LDA run on CBr3F (Pnma) finished: effective mass of electrons = 2.27 m_e
SG4 run on InGa3Al2N6 (C222), -3% (001) biaxial strain finished: computed smallest valence-to-conduction band gap at the same k-point = 1.774 eV
r2SCAN run on HfTi2Cr2N5 (R3m), +0.8% (0001) biaxial strain finished: magnetization M = 0.52 μB per atom
WC run on La2Mn3ZnGe4 (P-4m2) finished: computed band gap = 0.00 eV